r2SCAN+rVV10 run on α-cristobalite SiO2(101) with 4.9 single silanols per nm², reaction O-Ge(OEt)3* + H2O → O-Ge(OH)(OEt)2* + EtOH (co-reactant's ligand exchange; following O-H* + Ge(OEt)4 → O-Ge(OEt)3* + EtOH; the grafted Ge is bonded to one O of the surface), 1.63 nm² cell finished: highest occupied level of the slab (before the step, relative to vacuum) = -7.25 eV, lowest unoccupied level of the slab (before the step, relative to vacuum) = -1.27 eV, change in the cell's outward dipole (at the transition state, from the surface before the step) = -0.07 e Å